Simulation summary

wurtzite ZnO, Cu-Sn pair (Cu_Zn–Sn_Zn), charge state +2, total spin 1/2, approximate point group C1 / r²SCAN on HSE06 geometries / net spin on all the Cu atoms 0.66 electrons / net spin on all the O atoms 0.31 electrons / net spin on all the Sn atoms 0.00 electrons / net spin on all the Zn atoms 0.03 electrons